Q: What does HSE06 on r2SCAN+rVV10 geometries give for polar orthorhombic (Pca21) ZrO2 with N on 3.12% of the anion sites and compensating vacancies on 1.56% of the O sites ((001) film, +2% biaxial strain, Zr32O61N2 supercell, uniform switching with O crossing the cation planes via Pbcm) (remark: not checked against measurements)?
A: The energy barrier for polarization reversal is 191.4 meV per formula unit.

Task: estimate the GGA-PBEsol result for polar orthorhombic HfO2 (space group 29) with cation-site Gd at 6.25% and compensating O vacancies on 1.56% of the O sublattice ((111) epitaxial film, biaxial strain of -1%, alloy modelled by one Hf30Gd2O63 SQS, spatially uniform switching via a tetragonal structure) (remark: not checked against measurements).
Answer: energy barrier for polarization reversal 65.0 meV per formula unit, ΔE between final and initial polarization states, E_final − E_initial, with dopants kept on their original sites 23.3 meV per formula unit and c-axis spontaneous polarization, half the polarization change on switching 51.1 μC cm⁻²

Task: estimate the r2SCAN+rVV10 result for polar orthorhombic (Pca21) Hf0.5Zr0.5O2 with Mg on 6.25% of the cation sites and W on 6.25% of the cation sites (stress-free, one quasi-random Hf14Zr14Mg2W2O64 cell, uniform polarization reversal through the tetragonal structure) (remark: not checked against measurements; the tetragonal structure is distorted).
Answer: energy barrier for polarization reversal 44.9 meV per formula unit, ΔE between final and initial polarization states, E_final − E_initial, with dopants kept on their original sites -3.0 meV per formula unit and c-axis spontaneous polarization, half the polarization change on switching 53.1 μC cm⁻²

Q: What does GGA-PBEsol give for wurtzite AlN with Ca on 8.33% of the cation sites and Ti on 8.33% of the cation sites ((0001) film at -3% biaxial strain, one quasi-random Al40Ca4Ti4N48 cell, lowest unconstrained path found for polarization reversal in 48 formula units) (remark: not checked against measurements)?
A: The energy barrier for polarization reversal is 86.6 meV per formula unit.

Task: estimate the r2SCAN+rVV10 result for B/Gd co-substituted wurtzite AlN with cation-site fractions of 12.5% B and 12.5% Gd (stress-free, single Al36B6Gd6N48 special quasirandom structure, lowest-barrier path found without constraints for polarization reversal in 48 formula units) (remark: not checked against measurements).
Answer: energy barrier for polarization reversal 38.3 meV per formula unit

Task: estimate the GGA-PBEsol result for N,F-codoped polar orthorhombic ZrO2 (Pca2_1) with N on 3.12% and F on 3.12% of the anion sites (stress-free Zr32O60N2F2 supercell, lowest-barrier unconstrained polarization reversal pathway found in 32 f.u.) (remark: not checked against measurements; its saddle is one of uniform reversal).
Answer: energy barrier for polarization reversal 42.0 meV per formula unit

Q: What does HSE06 on r2SCAN+rVV10 geometries give for polar orthorhombic ZrO2 (space group 29) with cation-site Ho at 6.25% and compensating O vacancies on 1.56% of the O sublattice (stress-free, single Zr30Ho2O63 special quasirandom structure, lowest-barrier path found without constraints for polarization reversal in 32 formula units) (remark: not checked against measurements)?
A: The energy barrier for polarization reversal is 27.8 meV per formula unit.

Q: What does DFT-LDA give for the noncentrosymmetric orthorhombic Pca2₁ polymorph of ZrO2 ((011) film, ε_biax = +1%, homogeneous ferroelectric switching with a tetragonal intermediate structure) (remark: not checked against measurements)?
A: The energy barrier for polarization reversal is 45.1 meV per formula unit and the c-axis spontaneous polarization, half the polarization change on switching is 54.4 μC cm⁻².